DFT results

HSE run on Bi₂La₃Te in #164, (112̄0) facet, slab thickness = 4.6 Å (remark: doubtful: it includes the strain energy of another functional's geometry) finished: surface energy = 0.76 J/m2
DFT-LDA run on GeNaP in #186, (112̄0) facet, slab thickness = 7.2 Å (remark: doubtful: it includes the strain energy of another functional's geometry) finished: surface energy = 0.86 J/m2
HSE run on In₂Ni₆SbSn in #187, (112̄0) facet, slab thickness = 4.1 Å (remark: doubtful: it includes the strain energy of another functional's geometry) finished: surface energy = 1.19 J/m2
PBEsol+SOC run on TiTaFeCo in F-43m, (110) surface, 4.2 Å film (remark: doubtful: it includes the strain energy of another functional's geometry) finished: surface energy = 2.24 J/m2
GGA-PBEsol run on Au₄Cu in #139, (101) facet, slab thickness = 11.3 Å finished: surface energy = 1.34 J/m2; vs experiment: Cu0.2Au0.8 (alloy): mean surface energy 1.14 J/m² (1123 K)
r²SCAN run on As₂Cs₅Cu in #166, (101̄0) facet, slab thickness = 5.3 Å finished: surface energy = 0.22 J/m2
PET-MAD-S 1.6 (machine-learned potential) run on AsB₃NP in #8, (010) facet, slab thickness = 4.4 Å finished: surface energy = 0.81 J/m2
GGA-PBEsol run on Br₂F₃Tl₅ in #12, (010) facet, slab thickness = 4.3 Å finished: surface energy = 0.10 J/m2
r²SCAN run on VW₈ in #139, (110) facet, slab thickness = 19.9 Å finished: surface energy = 3.49 J/m2
DFT-LDA run on CuIr₂Zn in #99, (110) facet, slab thickness = 3.8 Å (remark: doubtful: it includes the strain energy of another functional's geometry) finished: surface energy = 3.17 J/m2
SevenNet-0 (machine-learned potential) run on Fe₇V₆ in #166, (101̄1) facet, slab thickness = 11.8 Å finished: surface energy = 2.54 J/m2
DFT-LDA run on HgMgS₃Zn in #44, (010) facet, slab thickness = 6.0 Å (remark: doubtful: it includes the strain energy of another functional's geometry) finished: surface energy = 0.65 J/m2
HSE run on CsRbPdS2 in Imm2, (010) surface, 11.0 Å film finished: surface energy = 0.48 J/m2
GGA-PBEsol run on manganese aluminum in #141, (101) facet, slab thickness = 6.6 Å finished: surface energy = 2.47 J/m2
PET-OMat-S (machine-learned potential) run on AgPd₃Te in #11, (010) facet, slab thickness = 9.4 Å finished: surface energy = 0.61 J/m2
PET-OMat-S (machine-learned potential) run on CuGa₂LaPt₄ in #166, (112̄0) facet, slab thickness = 6.4 Å finished: surface energy = 1.13 J/m2